First-principles data

With RPBE, we obtain for the (11-20) surface of rhombohedral Li<sub>3</sub>InGa in R3m, No. 160 (4.6 Å film) (remark: doubtful) a density of states within about 0.2 eV of the Fermi level of 0.371 states/eV per atom.